Computed values

Formula	Space group	Case	Theory	Remark	Result
SbOF3	P-1	point defect Si(Sb), site 2i at 0.03 0.03 0.21, in equilibrium with the phases into which the crystal would decompose	r²SCAN+rVV10 with HSE06 band edges	further charges may be stable	E_f(q = 0, E_F = E_VBM) 1.74 eV; E_f(q = -1, E_F = E_VBM) 4.37 eV
MgHfIr4Zn2	P4/mmm	-	r2SCAN	-	magnitude of the Hf quadrupole coupling constant 82.0 MHz; highest zero-field quadrupole resonance frequency of the Hf nuclei 17.6 MHz; V_zz(Ir) -1.57 ×10²¹ V/m²; EFG asymmetry parameter η at the Ir site 0.27; magnitude of the Ir quadrupole coupling constant 31.0 MHz; highest zero-field quadrupole resonance frequency of the Ir nuclei 15.7 MHz